## CrIr5 (Cmmm)
PBEsol results
mean atomic volume: 14 Å3/atom

## CuLaSb2 (P4/nmm)
BEEF-vdW results
mean atomic volume: 26 Å3/atom

## AlGaPo4Sr (I222)
HSE06 results
mean atomic volume: 36 Å3/atom

## O3Sn2Zn (P2_1/m)
SevenNet-l3i5 (machine-learned potential) results
mean atomic volume: 19 Å3/atom

## AgNi2Au2Sn (Imm2)
HSE06 results
mean atomic volume: 17 Å3/atom

## Sn7C (Amm2)
PBEsol results
mean atomic volume: 29 Å3/atom

## HfZrTiN3 (P-6m2)
PET-MAD-S 1.6 (machine-learned potential) results
mean atomic volume: 11 Å3/atom

## CuV2 (Fmmm)
PBEsol results
mean atomic volume: 12 Å3/atom